Computed values

[r²SCAN molecular dynamics] (-111) surface of monoclinic HfO2, originally clean, then F-substituted (O replaced by 2 F, 0.8 per nm²), recoil ejection of HfF2 from the surface, 21.24 eV recoil along the outward surface normal applied to HfF2 as a unit, bridging ligands included, 5 Hf-O and 3 F-Hf surface bonds, Hf 1.23 Å beneath the topmost atom, 1.31 nm² supercell, T = 0 K, single MD trajectory: angle of departure from the surface normal as the recoiling HfF2O comes clear = 47 deg, E∥ of HfF2O as it clears the surface = 1.34 eV, internal (rotational + vibrational) kinetic energy of the ejected HfF2O as it comes clear = 1.73 eV, E_kin of the slab at the instant the ejected HfF2O clears the surface = 2.61 eV, largest substrate-atom displacement u_max at the instant the emitted HfF2O gets clear = 1.05 Å